Computed values

crystal & case & functional & remark & result \\
\hline
BPSG oxide with atomic ratios B/Si = 3/14 and P/Si = 2/14 (simulation cell Si$_{28}$B$_{6}$P$_{4}$O$_{75}$) & reaction P-O + HF → P-F + H-O of one molecule with one P-O bond, initial state with the molecule next to a single representative bond, d(P–O) = 1.56 Å, ∠P–O–Si = 151°, attacked P bonded to 4 O, leaving O to 1 P + 1 Si & r²SCAN+rVV10 & the glass is a bond-switching model & distance between the attacked P and the leaving O 1.56 Å; distance of the molecule's fluorine atom from the attacked phosphorus atom 3.27 Å; distance between the attacking molecule's fluorine and the transferring hydrogen 0.97 Å; distance d(O–H) between the leaving and transferred atoms 3.94 Å \\
phosphosilicate glass with one P to eight Si (modelled as Si32P4O74) & reaction P-O + H2 → P-H + H-O of one molecule with one P-O bond, at one 1.58 Å bond picked for a low transition state, with the attacked P bonded to 4 O, and the leaving O to 1 P and 1 Si at an angle of 143° to the bond, with the molecule beside it, before it reacts & r²SCAN+rVV10 & the glass is a bond-switching model & distance between the attacked P and the leaving O 1.58 Å; distance from the molecule-derived attacking H to the attacked P site 3.83 Å; distance between the attacking H of the molecule and the transferred H 0.75 Å; distance d(O–H) between the leaving and transferred atoms 4.32 Å \\